Task: estimate the r2SCAN result for NaInGa₂S₄ (I4/m, tetragonal) (remark: doubtful: the cell and its end members may not have kept one structure).
Answer: energy of mixing from InGaS2 and NaGaS2 in the I4/mcm structure 83.15 meV/atom